DFT results

Experiment gives Co (Fm-3m) a mean surface energy of 1.95 J/m² (solid at melting point). Within GGA-PBEsol, a beta-Co(111) slab (12.0 Å slab) is found to have a surface energy per unit area of 2.46 J/m^2.

a TiPdSi₂(010) slab in P2₁/m (7.0 Å slab) was studied in GGA-PBEsol, where its surface energy per unit area equals 1.57 J/m^2.

Within GGA-PBE, a Li₂PdGa(110) slab in F-43m (6.4 Å slab) is found to have a surface energy per unit area of 0.99 J/m^2.

Within PET-OMat-S (machine-learned potential), the (010) surface of Sr4In2PN in Amm2 (5.9 Å film) is found to have a surface energy per unit area of 0.60 J/m^2.

Within WC, a Rb₂CaH₄(001) slab in I4/mmm (7.3 Å slab) (remark: doubtful: it includes the strain energy of another functional's geometry) is found to have a surface energy per unit area of 0.13 J/m^2.

a hcp Ru(11-20) slab (6.8 Å slab) was studied in GGA-PBEsol (remark: doubtful: it includes the strain energy of another functional's geometry), where its surface energy per unit area equals 3.93 J/m^2.

a NbMnGe(10-10) slab in P-62m (11.0 Å slab) was studied in LDA, where its surface energy per unit area equals 2.84 J/m^2.

Within GGA-PBE, an antifluorite Ir₂P(111) slab (9.7 Å slab) is found to have a surface energy per unit area of 1.82 J/m^2.